First-principles data

Task: estimate the HSE06, as a correction to r²SCAN result for the (0 0 1) facet of strontium germanate [P2₁2₁2₁, No. 19].
Answer: HSE06 ionisation potential (IP) 7.09 eV and electron affinity (EA) from the HSE06 hybrid functional 1.67 eV

Task: estimate the HSE06, as a correction to r²SCAN+rVV10 result for the (101) surface of BaLaCuSe3 [Pnma] (remark: about 0.9 eV less on a face of like energy).
Answer: HSE06 ionisation potential (IP) 5.88 eV and hybrid-functional (HSE06) electron affinity at the most stable facet 3.95 eV

Task: estimate the HSE06, as a correction to r²SCAN+rVV10 result for the (0 0 1) facet of layered perovskite KLaTiO₄.
Answer: HSE06 ionisation potential (IP) 4.78 eV and electron affinity (EA) from the HSE06 hybrid functional 0.63 eV

Task: estimate the HSE06, as a correction to r²SCAN+rVV10 result for the (0 1 0) facet of MgB₂C₂ [Pnnm, No. 58].
Answer: HSE06 ionisation potential (IP) 2.42 eV and electron affinity (EA) from the HSE06 hybrid functional 0.22 eV